Calculated properties

r2SCAN run on RhSbSe (P213), (100) face finished: surface energy σ = 0.98 J/m²